With r2SCAN+D3(BJ), we obtain for a sheet of SiP (two layers, parallel, P over Si) an E_vac − E_VBM of 5.65 eV. With rVV10, we obtain for a sheet of SnHgSe2 (two layers, parallel, Se over Se) (remark: doubtful) an E_vac − E_VBM of 4.88 eV. With HISS, we obtain for a sheet of VSe2H (two layers, turned 180°, Se over Se) an E_vac − E_VBM of 6.18 eV. Calculations on a sheet of NiO2 (two layers, parallel, O over Ni) with r2SCAN+D3(BJ) yield an E_vac − E_VBM of 8.57 eV. Calculations on a sheet of LuOBr (two layers, parallel, Br over Lu) with r2SCAN+D3(BJ) yield an E_vac − E_VBM of 7.42 eV. Calculations on a sheet of Bi2Pb2S5 (two layers, parallel, S over Bi) with rev-vdW-DF2 yield an E_vac − E_VBM of 6.29 eV. With PBEsol+D3(BJ), we obtain for a sheet of AlGaSeS (two layers, turned 180°, Se over Se) (remark: doubtful) an E_vac − E_VBM of 5.01 eV. Calculations on a sheet of ZrSeHI (two layers, turned 180°, Se over I) with r2SCAN+D3(BJ) (remark: doubtful) yield an E_vac − E_VBM of 3.13 eV. Calculations on a sheet of SiS2 (two layers, turned 180°, S over a deeper S) with MS1 yield an E_vac − E_VBM of 6.70 eV. Calculations on a sheet of Te2Se (two layers, parallel, Te over Te) with mTASK (remark: doubtful: a label or description may not fit the structure that was computed) yield an E_vac − E_VBM of 5.69 eV. With HSEsol, we obtain for a sheet of PbZnSe2 (remark: doubtful) an E_vac − E_VBM of 3.47 eV. With r2SCAN+D3(BJ), we obtain for a sheet of GeP an E_vac − E_VBM of 5.99 eV. Calculations on a sheet of CdBr2 (two layers, turned 180°, Br over Cd) with DFT (LDA) yield an E_vac − E_VBM of 7.25 eV. Calculations on a sheet of Mn2Ga2Se5 with DFT-r2SCAN (remark: not the ground state) yield an E_vac − E_VBM of 4.11 eV. Calculations on a sheet of Ga2Mg2S5 (two layers, turned 180°, S over S) with DFT (LDA) yield an E_vac − E_VBM of 5.66 eV. With sX-LDA, we obtain for a sheet of SnAt2 (two layers, parallel, At over At) an E_vac − E_VBM of 6.02 eV. Calculations on a sheet of Sc2Se3 (two layers, parallel, Se over Se) with WC yield an E_vac − E_VBM of 6.31 eV. Calculations on a sheet of GaSe (two layers, parallel, Se over Se) with PBEsol+D3(BJ) yield an E_vac − E_VBM of 5.35 eV. With optB88-vdW, we obtain for a sheet of Sb2SSe2 (two layers, turned 180°, Se over S) an E_vac − E_VBM of 5.55 eV. With r2SCAN+D3(BJ), we obtain for a sheet of MgCaSbI (two layers, parallel, I over Sb) an E_vac − E_VBM of 5.44 eV.